BiP2S2Sb [No. 1] by rVV10 (remark: doubtful: the reference from which the result counts may be unsound) → enthalpy of mixing ΔH_mix from the P1 end members SbPS and BiPS 3.551 meV atom⁻¹
Bi3SbP4S4 [P1] by HSE06+D3(BJ) (remark: doubtful: it includes the strain energy of another functional's geometry) → enthalpy of mixing ΔH_mix from the P1 end members SbPS and BiPS -1.821 meV atom⁻¹